Calculated properties

H3PO4-mediated Ga–O bond scission in the Ga2O3 model cluster GaCl2(H2O)-OGa(OH)2(H2O) in water (pathway with the entering group first bound to the metal, at 1 M etchant with 3 more explicit waters) was studied in r2SCAN-D4/SMD//B3LYP-D4 (remark: this method missed its lab check; a structure keeps a stray imaginary mode; the metal has fewer neighbors than in many solids, so may react far more easily than its film; the metal may hold too few waters; ωB97M-V's barriers on metals are below measured ones; forms with a further bridge, which can be much lower, were left out), where its ΔG‡ at 25 °C (maximum rise in G from the reactants or any prior minimum) equals 34.2 kJ mol⁻¹ and its common logarithm of the transition-state theory (TST) rate per bond per second in 1 molar etchant at 25 °C equals 6.8.
Si–N bond cleavage in the silicon nitride cluster model Si(OH)3-NHSi(OH)3 by HF with HCl in aqueous solution (explicit solvation by 3 extra waters, 1 molar etchant in preassociated form, associative channel) was studied in LC-ωPBE-D3(BJ)/SMD//B3LYP-D4 (remark: this method missed its lab check; ωB97M-V's Si-N barriers are far below those from measured etch rates), where its ΔG‡ at 25 °C (maximum rise in G from the reactants or any prior minimum) equals 18.7 kJ mol⁻¹ and its log10 of the Eyring rate constant per bond (s⁻¹) at 25 °C and 1 M preassociated etchant equals 9.5.
the aqueous cleavage of the Si-H bond of SiF3-H by F⁻ with NH4⁺ (1 M pre-complexed etchant, +3 explicit H2O, associative route, alternative to the lowest route found) was studied in PBE0-D3(BJ)/SMD//B3LYP-D4 (remark: this method missed its lab check; rough, as a constrained structure stands in for a saddle), where its ΔG‡ at 25 °C (maximum rise in G from the reactants or any prior minimum) equals 65.9 kJ mol⁻¹.
Si–Si bond scission by aqueous HF2⁻ in Si(OH)3-Si(GeH3)3 (SiGe cluster model) (3 additional explicit H₂O, etchant at 1 mol L⁻¹, associative reaction path) was studied in PBE0-D3(BJ)/SMD//B3LYP-D4 (remark: this method missed its lab check), where its ΔG‡ at 25 °C (maximum rise in G from the reactants or any prior minimum) equals 54.2 kJ mol⁻¹ and its common logarithm of the transition-state theory (TST) rate per bond per second in 1 molar etchant at 25 °C equals 3.3.
the GeH(SiH3)(OH)-SiH3 + OH⁻ + N(CH3)4⁺ reaction (aqueous, Ge-Si cleavage, SiGe cluster model) (with 3 extra waters treated explicitly, 1 mol L⁻¹ preassembled etchant, direct pathway involving no adduct) was studied in PBE0-D3(BJ)/SMD//B3LYP-D4 (remark: this method missed its lab check; ωB97M-V's barriers for Ge and SiGe are far above those from measured etch rates), where its ΔG‡ at 25 °C (maximum rise in G from the reactants or any prior minimum) equals 86.5 kJ mol⁻¹ and its log10 of the Eyring rate constant per bond (s⁻¹) at 25 °C and 1 M preassociated etchant equals -2.4.
Within DLPNO-CCSD(T)/CBS//B3LYP-D4 plus ωB97M-V/SMD solvation, the oxidative attack of H2O2 on the Ge–Si bond of the GeH2F–SiH3 cluster model of SiGe in water (stepwise oxidation mechanism, 3 additional explicit waters, etchant concentration 1 mol/L) (remark: this method missed its lab check; ωB97M-V's barriers for Ge and SiGe are far above those from measured etch rates) is found to have a ΔG‡ at 25 °C (maximum rise in G from the reactants or any prior minimum) of 116.2 kJ mol⁻¹ and a common logarithm of the transition-state theory (TST) rate per bond per second in 1 molar etchant at 25 °C of -7.6.
Within PBE0-D3(BJ)/SMD//B3LYP-D4, the aqueous cleavage of the Si-H bond of Si-H at a corner of a ten-atom cage cut from silicon and capped with H, as on a (111) face (a cluster model of silicon) by acid hydrolysis with H3O⁺ (3 more waters included explicitly, 1 mol dm⁻³ etchant, proceeds directly with no adduct) (remark: this method missed its lab check; probably too high, as the hydronium must stay beside the bond) is found to have a ΔG‡ at 25 °C (maximum rise in G from the reactants or any prior minimum) of 174.2 kJ mol⁻¹ and a common logarithm of the transition-state theory (TST) rate per bond per second in 1 molar etchant at 25 °C of -17.7.
the aqueous cleavage of the Ge-Si bond of Ge(SiH3)(OH)2-SiH3 (a cluster model of SiGe) by HF (2 further explicit waters, etchant at 1 mol/L, an alternative to the lowest path found, direct path with no adduct) was studied in PBE0-D3(BJ)/SMD//B3LYP-D4 (remark: this method missed its lab check; ωB97M-V's barriers for Ge and SiGe are far above those from measured etch rates), where its ΔG‡ at 25 °C (maximum rise in G from the reactants or any prior minimum) equals 158.6 kJ mol⁻¹.
Within LC-ωPBE-D3(BJ)/SMD//B3LYP-D4, the NH3-promoted aqueous-phase hydrolysis of the Ge-Si linkage in the Ge(SiH3)2(OH)-SiH3 cluster representing SiGe (3 additional explicit H₂O, etchant at 1 mol L⁻¹, associative reaction path) (remark: this method missed its lab check; ωB97M-V's barriers for Ge and SiGe are far above those from measured etch rates) is found to have a ΔG‡ at 25 °C (maximum rise in G from the reactants or any prior minimum) of 130.3 kJ mol⁻¹ and a common logarithm of the transition-state theory (TST) rate per bond per second in 1 molar etchant at 25 °C of -10.0.
Within ωB97M-V/SMD//B3LYP-D4, silicon nitride Si-N scission by OH⁻ with N(CH3)4⁺ (aqueous, cluster model Si(NHSiH3)(NH2)2-NHSiH3) (explicit solvation by 3 extra waters, 1 molar etchant in preassociated form, associative channel) (remark: this method missed its lab check; ωB97M-V's Si-N barriers are far below those from measured etch rates) is found to have a ΔG‡ at 25 °C (maximum rise in G from the reactants or any prior minimum) of 54.1 kJ mol⁻¹ and a log10 of the Eyring rate constant per bond (s⁻¹) at 25 °C and 1 M preassociated etchant of 3.3.
Hf-N cleavage by aqueous HF2⁻ etchant on surface-oxidized Hf nitride (surface cluster model HfF3-NHHf(OH)3) (pathway with the entering group first bound to the metal, at 1 M etchant with 3 more explicit waters) was studied in ωB97M-V/SMD//B3LYP-D4 (remark: this method missed its lab check; the metal has fewer neighbors than in many solids, so may react far more easily than its film; the metal may hold too few waters; ωB97M-V's barriers on metals are below measured ones; forms with a further bridge, which can be much lower, were left out), where its ΔG‡ at 25 °C (maximum rise in G from the reactants or any prior minimum) equals 66.3 kJ mol⁻¹ and its common logarithm of the transition-state theory (TST) rate per bond per second in 1 molar etchant at 25 °C equals 1.2.
Within ωB97M-V/SMD//B3LYP-D4, attack by H2O2, with retention of its O–O bond, that ruptures the Y–O bond of an Y(OH)2(H2O)-OY(OH)2(H2O) cluster representing Y2O3 in aqueous medium (pathway with the entering group first bound to the metal, at 1 M etchant with 3 more explicit waters) (remark: this method missed its lab check; the metal has fewer neighbors than in many solids, so may react far more easily than its film; the metal may hold too few waters; ωB97M-V's barriers on metals are below measured ones; forms with a further bridge, which can be much lower, were left out) is found to have a Gibbs free energy of activation ΔG‡ at 25 °C for the greatest climb from the reactants or any previously reached minimum (whether or not on the path) of 48.3 kJ mol⁻¹ and a common logarithm of the transition-state theory (TST) rate per bond per second in 1 molar etchant at 25 °C of 4.3.